Crystal & Space group & Functional & Magnetic moment [μB per atom] \\
\hline
Na3CoMn3S8 & R-3m & r²SCAN & 0.24 \\
Mn3O2F4 & C2/m & r2SCAN+U & 0.00 \\
MoPd7 & I4/mmm & r²SCAN & 0.00 \\
Sr2MnGaO5 & Ima2 & r2SCAN+U & 0.00 \\
CrRuAs2 & Pmn2_1 & r²SCAN & 0.68 \\
Ba2CuUO6 & I4/mmm & r²SCAN & 0.00 \\
Ti3Pt4Si4 & Immm & r²SCAN & 0.00 \\
RbPu2Cl5 & I4/mcm & r2SCAN+U & 1.50 \\